{"formula": "SnPt2STe4Se", "sg": "Cm, No. 8", "case": "+4.5% shear strain between [001] and [010]", "xc": "SG4", "density of states within about 0.2 eV of the Fermi level [states/eV per atom]": 0.208}
{"formula": "ScRhSnAl4", "sg": "P4/mmm, No. 123", "case": "+1% biaxial strain in the (100) plane", "xc": "rev-vdW-DF2", "density of states within about 0.2 eV of the Fermi level [states/eV per atom]": 0.357}
{"formula": "anti-CdI2-type Ti2O", "sg": "P-3m1, No. 164", "case": "-3% uniaxial strain along [1-100]", "xc": "LDA", "density of states within about 0.2 eV of the Fermi level [states/eV per atom]": 0.372, "mean Fermi velocity [10⁵ m/s]": 3.658}
{"formula": "BaCo2Ge", "sg": "P6_3/mmc, No. 194", "case": "at 3 GPa", "xc": "PBEsol+SOC", "density of states within about 0.2 eV of the Fermi level [states/eV per atom]": 1.284, "largest spin moment on one atom [μB]": 0.727, "largest orbital moment on one atom, in size [μB]": 0.032}
{"formula": "PbNb2S6", "sg": "P-31m, No. 162", "xc": "LDA", "density of states within about 0.2 eV of the Fermi level [states/eV per atom]": 0.086}
{"formula": "NiGe2SeTe2", "sg": "I4/mmm", "case": "on the lattice of SnGe2SeTe2", "xc": "SOGGA11", "density of states within about 0.2 eV of the Fermi level [states/eV per atom]": 0.694}
{"formula": "La2RhCuGe4", "sg": "Amm2, No. 38", "xc": "r²SCAN", "density of states within about 0.2 eV of the Fermi level [states/eV per atom]": 0.368}
{"formula": "CuAl2-type FeSn2", "case": "-2.4% biaxial strain in the (001) plane", "xc": "PBEsol", "density of states within about 0.2 eV of the Fermi level [states/eV per atom]": 0.564, "spin polarisation near the Fermi level [%]": -38.29, "largest spin moment on one atom [μB]": 1.446, "magnetocrystalline anisotropy (positive for an easy axis) [meV/atom]": -0.237, "magnetocrystalline anisotropy per volume (positive for an easy axis) [MJ/m³]": -2.174, "orbital moment of the most magnetic element [μB]": 0.036, "measured": "unstrained FeSn2 (tetragonal, I4/mcm): ordered moment = 1.6 μB (for Fe, neutron diffraction)"}